crystal	case	theory	remark	zero-point energy correction to the adsorption energy before reaction [eV]
α-cristobalite SiO2(101) with 4.9 single silanols per nm²	reaction O-SiH2I* + OH → O-SiHI* + H2O (hydrogen abstraction by a radical; following O-H* + SiH2I2 → O-SiH2I* + HI; the grafted Si is bonded to one O of the surface), 1.63 nm² cell	r²SCAN+rVV10	no other adsorption site was searched	0.07